Compound & Space group & System & Theory & Static permittivity, as AMSET was given it & Polar phonon's effective energy [meV] \\
\hline
AgCu3O2 & R-3m & temperature: 900, bands: hse06, carriers: holes, doping: 19 & phonons at Γ and the response to a field (r2SCAN+U) & 8.4 & 24 \\